| Formula | System | Method | Remark | Result |
|---|---|---|---|---|
| reaction C2H6* → C2H5* + H* on Si-terminated ZrSi2(021) (axes c < a < b) | - | RPBE//rev-vdW-DF2 | not checked against measurements | reaction energy (each species adsorbed separately) -0.38 eV |
| SiOCH, modeled as methylated amorphous SiO$_{2}$ with 2.8 Si-CH$_{3}$ and 1.4 OH per nm² | reaction Mo(cht)(CO)3 → Mo(cht)(CO)2* + CO (Mo(cht)(CO)3 = tricarbonyl(cycloheptatriene)molybdenum), 1.45 nm² periodic slab model | ωB97M-V//r²SCAN+rVV10 | not checked against measurements; one patch of a glass that a learned potential made; the slab may have a lower form | reaction energy (from the separated reactants to the adsorbed products) 0.44 eV; reaction energy (from the separated reactants to the separated products) 0.61 eV; desorption energy of the gaseous product 0.17 eV |
| dissociation of adsorbed CHNH into adsorbed CNH and H on Mo/N-terminated β-Mo$_{2}$N(001) | - | optB88-vdW//rev-vdW-DF2 | not checked against measurements; the program warned about an electronic state | reaction energy (each species adsorbed separately) 0.16 eV |
| CH$_{2}$NH* → CHNH* + H* on Ru(10$\bar{1}$5) | - | RPBE//rev-vdW-DF2 | not checked against measurements | reaction energy (each species adsorbed separately) -0.07 eV |
| step Ti(CH3)I3* + H* → TiI3* + CH4* on the Al-terminated γ-TiAl(110) surface | - | RPBE//rev-vdW-DF2 | this method puts whole depositions too far uphill | reaction energy (each species adsorbed separately) -0.38 eV |
| dissociation of adsorbed SiCl$_{2}$I into SiCl$_{2}$* and I* on Si-terminated TaSi$_{2}$(10$\bar{1}$2) | - | optB88-vdW//rev-vdW-DF2 | not checked against measurements; the surface itself rearranges | reaction energy (each species adsorbed separately) -0.37 eV |
| splitting of W(CO)$_{2}$* into W(CO)* and CO* on the tetragonal WSi$_{2}$(112) surface with silicon as the outermost layer | - | optB88-vdW//rev-vdW-DF2 | this method puts whole depositions too far uphill | reaction energy (each species adsorbed separately) 1.35 eV |
| H$_{2}$O* → OH* + H* on Mo(110) already carrying 2.7 × 10¹⁴ CH$_{2}$CHCH$_{2}$/cm² | periodic surface cell of 1.12 square nanometres | r²SCAN+rVV10//rev-vdW-DF2 | not checked against measurements | reaction energy (each species adsorbed separately) -1.55 eV |
| Si$_{2}$N$_{2}$O (amorphous) | reaction Si-O + H2O → Si-OH + H-O of one molecule with one Si-O bond, site selected for a low-energy activated complex, Si–O distance 1.63 Å, first shell of 3 O and 1 N for the attacked Si and 2 Si for the leaving O, Si–O–Si = 120° | PBE0-D3(BJ) on r²SCAN+rVV10 geometries | the same calculation in r2SCAN+rVV10 missed its lab check on reaction energies; a learned potential made the glass; the attacked bond doesn't fully break | reaction energy (from the free gas and the empty glass, negative if favourable) -0.70 eV |
| the reaction C2H6* → C2H5* + H* on Si-terminated TiSi(210) (axes b < c < a) | - | RPBE//rev-vdW-DF2 | not checked against measurements | reaction energy (each species adsorbed separately) 0.73 eV |
| CH$_{3}$N(CH$_{2}$)NH$_{2}$* → CH$_{2}$N(CH$_{2}$)NH$_{2}$* + H* on Ir(111) | - | r²SCAN+rVV10//rev-vdW-DF2 | not checked against measurements | reaction energy (each species adsorbed separately) -0.26 eV |
| COOH* → CO$_{2}$* + H* on Ni(111) | - | RPBE//rev-vdW-DF2 | not checked against measurements | reaction energy (each species adsorbed separately) -0.57 eV |
| amorphous TiO$_{2}$ with 4.1 OH/nm² | reaction MoCl5 → MoCl4* + Cl* (with one of the surface's O pulled off it and onto the Mo), 1.46 nm² periodic slab model | optB88-vdW//r²SCAN+rVV10 | not checked against measurements; one patch of a glass that a learned potential made; other bonds change too | reaction energy (from the separated reactants to the adsorbed products) -1.94 eV |
| the reaction NbBr5* + SiH3* → NbBr4* + SiH3Br* on Si-terminated NbSi2(10-12) | - | optB88-vdW//rev-vdW-DF2 | this method puts whole depositions too far uphill | reaction energy (each species adsorbed separately) -0.08 eV |
| reaction SiH2Cl2* → SiH2Cl* + Cl* on Ni/Si-terminated NiSi(111) precovered with 1.9 acac per nm² | 1.54 nm² cell, acac: acetylacetonate | rev-vdW-DF2 | not checked against measurements | reaction energy (each species adsorbed separately) -1.00 eV |
| clean InAs (110) | reaction Zn (adatom) + In (top layer) → Zn (top layer) + In (adatom) (an adatom's exchange into the top layer), 1.57 nm² simulation cell | HSE06-D3(BJ)//r²SCAN+rVV10 | not checked against measurements | reaction energy -0.30 eV |